Task: estimate the DFT-r2SCAN result for hexagonal Na2SnCr3O8 (sodium tin chromium oxide) in P63mc.
Answer: largest single-site spin moment (m_max) 2.700 μB

Q: What does DFT-PBEsol give for tetragonal Sr2CdFeO4 (strontium cadmium iron oxide) in I4/mmm?
A: The volume per atom is 14.1 Å³ per atom.